Computed values

- GaSiAs(010) slab (Imm2): r2SCAN surface energy 0.72 J/m²
- La2HfTe4S (Pbam): r²SCAN+rVV10 bulk modulus 60 GPa
- Li8ThO6 (R-3): r2SCAN energy of formation -2.37 eV per atom
- Rb2CaTeO4F2 (I4/mmm): r2SCAN net moment 0.00 μB per atom
- Ac3Bi2Ga3O12 (Ia-3d): r2SCAN bulk modulus 130 GPa
- Y2Ni3Ga (P63/mmc): r2SCAN energy of formation -0.48 eV per atom
- CsOsO4 (Pbcn): HSE06 calculated band gap 1.83 eV
- Zn3WN4 (Pbca): r2SCAN density 7.32 g/cm³, energy above competing phases 24 meV/atom, cohesive energy 4.34 eV/atom
- CsTlCaSi4O10 (P-1): PBEsol mean surface energy of the equilibrium shape 0.63 J/m², share of the equilibrium shape on its main form of face 33 %, flatness of the equilibrium shape 1.35, elongation of the equilibrium shape 1.54, formation energy of a 5 nm particle -2.582 eV per atom
- AlHfTe3 (P-3m1), nonmagnetic calculation: r²SCAN+rVV10 density 6.46 g/cm³, cohesive energy 4.24 eV/atom, states at Fermi level 0.519 per eV per atom
- kyanite (Al2SiO5) (P-1), interstitial Cl: the study of a defect (r²SCAN, against HSE06's band edges) defect's formation energy in mid-gap, under the growth that favours it 8.62 eV, mid-gap cost of interstitial Cl from its element 7.42 eV
- NbCoSn (F-43m), H at an interstitial site: r2SCAN (remark: in a cell of 12 atoms) volume that one added H atom takes up 3.1 Å³